Simulation summary

We ran r2SCAN on a neutral Sb vacancy defect (VSb) in cubic RhSbS in P2₁3 (antimony-rich environment) and found that its defect formation energy (no ionic relaxation) is 4.27 eV and its change in total magnetization is 1 μ_B.
When Zn vacancy (Vac_{Zn}) diffusion in rhombohedral ordered ZnTe₀.₂₅Se₀.₇₅ in R3m (ion charge: 2, path: the easiest that leads in all three directions) is calculated with r2SCAN+rVV10 on a learned potential's paths, the 3D migration barrier is 1.33 eV.
We ran r2SCAN with HSE06 band edges on a S vacancy defect (VS) in tetragonal ordered ZnSe₀.₂S₀.₈ in I-4m2 (Wyckoff position 4f (0, 0.5, 0.65)) and found that its (0/2+) transition level above the valence band is 1.50 eV, its (0/2+) transition level below the conduction band is 1.55 eV, its (1-/0) acceptor level above the valence band is 2.66 eV, its (1-/0) acceptor level below the conduction band is 0.39 eV, its (2-/1-) double acceptor level above the valence band is 2.69 eV and its (2-/1-) double acceptor level below the conduction band is 0.35 eV.
We ran r2SCAN on Ga interstitial migration in InP (zinc-blende, 3+ charge state) and found that its activation energy for 3D migration is 1.39 eV.